First-principles data

Compound; Space group; System; Theory; Remark; Result
Zr4CoAg; P4/mmm; -; r²SCAN; -; formation energy -0.15 eV/atom
Cs2Mo3O10; C2/c; -; r²SCANh; -; calculated band gap 4.75 eV
(001) CuGa3As2Te2 surface; P-4m2; -; r²SCAN; may be polar; surface energy 0.98 J/m2
In2GeS; I-42d; -; r²SCAN+rVV10; -; static dielectric constant 16.8
ScAsO4; I4_1/a; -; a fit to the RPA's screening (on r²SCAN's bands); -; inverse range of the screening 1.50 Å⁻¹
gamma-MoC; P-6m2; -; r²SCAN; -; phonon-limited resistivity at 300 K along the best direction in r2SCAN, with any correction for spin-orbit coupling 7.78 μΩ cm
(10-13) Rh3CuAl2 surface; P-3m1; -; r²SCAN; -; surface energy 2.35 J/m2
(11-2) Mg2In7 surface; C2/m; -; r²SCAN; -; work function 3.93 eV
Li4Ge3SiO10; P1; -; r²SCAN; -; bulk modulus 61 GPa
Cu2CdSiSe4; Pmn2_1; -; Boltzmann equation in r²SCAN; -; "share of the lattice thermal conductivity that is tunnelling between modes at 300 K by the Boltzmann equation in r2SCAN 4.19 %; ratio of the best direction's lattice thermal conductivity to the worst's at 300 K by the Boltzmann equation in r2SCAN 1.47; lattice thermal conductivity in its worst direction at 300 K by the Boltzmann equation in r2SCAN 2.21 W/(m K); mean width of the phonons, as a share of their frequency, at 300 K by the Boltzmann equation in r2SCAN 3.37 %; mean lattice thermal conductivity at 300 K by the Boltzmann equation in r2SCAN 2.86 W/(m K)"
(01-15) HgPb2Sb2 surface; R-3m; -; r²SCAN+rVV10; -; work function 4.08 eV
Sc2GaSn3; I4_1/amd; -; the Boltzmann equation for a metal (on r²SCAN's electron-phonon coupling, with PBEsol's spin-orbit correction); -; "mean free path of electrons at 300 K in r2SCAN, with any correction for spin-orbit coupling 6.6 nm; phonon-limited resistivity at 300 K 26.81 μΩ cm; resistivity at 300 K of a square wire 8 nm wide in r2SCAN, with any correction for spin-orbit coupling 34.3 μΩ cm; Drude lifetime of the electrons at 300 K in r2SCAN, with any correction for spin-orbit coupling 9.0 fs; ratio of the highest to the lowest resistivity by direction in r2SCAN, with any correction for spin-orbit coupling 3.07; phonon-limited resistivity at 300 K along the best direction in r2SCAN, with any correction for spin-orbit coupling 20.78 μΩ cm"
FeGa; P4/mmm; -; r²SCAN; -; "shear modulus 75 GPa; Young's modulus 191 GPa"
RbTe; P6_3/mmc; -; r²SCAN+rVV10; -; "density 3.91 g/cm³; energy above competing phases 58 meV/atom; cohesive energy 2.63 eV/atom; states at Fermi level 0.84 per eV per atom"
TiPtZn2; Fm-3m; -; r²SCAN; -; "largest atomic moment 0.57 μB; magnetisation 0.00 T; size of the spin polarisation at Fermi level 0.00 %; lead of parallel spins over the best other order -10 meV per magnetic atom"
Cd4TeSeS2; I-42m; -; strained cells' levels (r²SCAN, without spin-orbit coupling); -; electrons' deformation potential 3.9 eV
Cr8O21; P1; -; HSE06; -; calculated band gap 2.53 eV
Ir2ZrSi; Pnma; (101) surface; r²SCAN; -; surface energy 2.19 J/m2
CaHf5O11; Cmcm; -; r²SCAN; -; bulk modulus 160 GPa
AgHg2InS4; Pmn2_1; -; r²SCAN, an upper bound; -; "depth of the polar well 101.8 meV per atom; barrier to reversing the polarisation 101.8 meV per atom"
Cu2HgSnTeS3; Cm; -; r²SCAN+rVV10; -; volume 23.0 Å³/atom
Hg2SnSe4; I-4; -; r²SCAN+rVV10; -; magnetic moment 0.00 μB/atom
Tl2MgCl4; Cmce; -; r²SCAN; -; volume 28.0 Å³/atom
Sn3Te2Se; P-3m1; -; r²SCAN; -; "density 6.27 g/cm³; energy above competing phases 23 meV/atom; cohesive energy 3.11 eV/atom; states at Fermi level 0.00 per eV per atom"